We ran r2SCAN + T-matrix and Boltzmann transport on a zinc-on-carbon substitution (ZnC) in 3C-SiC (space group No. 216) (charge +4, Zn relaxed off the site, like an interstitial beside a vacancy, no free-carrier scattering, 1e20 defects/cm³) (remark: this method missed its lab check on dopants that give free carriers; the defect's scattering is probably a little low) and found that its mean phonon-defect scattering rate (2 THz) is 1.1 ns⁻¹, its mean phonon-defect scattering rate (3 THz) is 43 ns⁻¹, its mean phonon-defect scattering rate (4 THz) is 120 ns⁻¹, its mean phonon-defect scattering rate (6 THz) is 110 ns⁻¹, its mean phonon-defect scattering rate (8 THz) is 190 ns⁻¹ and its mean phonon-defect scattering rate (12 THz) is 140 ns⁻¹.